Simulation summary

GGA-PBEsol gives the hexagonal VB2 (10-11) surface (7.8-Å-thick slab) a surface energy σ of 2.49 J/m2. GGA-PBEsol gives the (100) surface of CaAl2Te4 (P4/nbm) (12.0 Å film) a surface energy σ of 0.21 J/m2. GGA-PBEsol gives the (101) surface of Mg2TaPt3 (P4/mmm) (11.1 Å film) a surface energy σ of 2.05 J/m2. GGA-PBEsol gives the rock-salt YS (001) surface (16.4-Å-thick slab) a surface energy σ of 0.70 J/m2. WC gives the La2ZnPtO6 (11-20) surface (R-3) (8.5-Å-thick slab) (remark: doubtful: it includes the strain energy of another functional's geometry) a surface energy σ of 1.40 J/m2. optPBE-vdW gives the Sc5Pd4Zn (110) surface (P4/mmm) (9.2-Å-thick slab) (remark: doubtful: it includes the strain energy of another functional's geometry) a surface energy σ of 1.29 J/m2. vdW-DF2 predicts that the (100) surface of BeZn3S4 (I-42m) (7.8 Å film) (remark: doubtful: it includes the strain energy of another functional's geometry) has a surface energy σ of 1.26 J/m2. r²SCAN gives the Hf3VAl2C2 (11-20) surface (P3m1) (4.7-Å-thick slab) a surface energy σ of 2.37 J/m2. r²SCAN predicts that the CoPtF6 (10-10) surface (R-3) (7.2-Å-thick slab) has a surface energy σ of 0.90 J/m2. PET-OMAD-S (machine-learned potential) gives the (010) surface of CsVCl6 (C2/m) (6.9 Å film) a surface energy σ of 0.04 J/m2. rev-vdW-DF2 gives the (0001) surface of TaIr3 (R-3m) (4.5 Å film) (remark: doubtful: it includes the strain energy of another functional's geometry) a surface energy σ of 2.91 J/m2. SevenNet-l3i5+D3(BJ) (machine-learned potential) predicts that the RbPS3 (110) surface (Immm) (21.4-Å-thick slab) has a surface energy σ of 0.17 J/m2.